Calculations on orpiment (As2S3) (temperature: 600, bands: hse06, doping: 21) with Boltzmann transport with scattering in proportion to the density of states (r2SCAN's bands fitted to HSE06's, with spin-orbit coupling) yield a Seebeck coefficient at 600 K and an electron concentration of 10²¹ cm⁻³ with a scattering rate proportional to the density of states of -122 μV K⁻¹ and a thermopower at 600 K for hole doping of 10²¹ cm⁻³ in the DOS scattering model of 36 μV K⁻¹.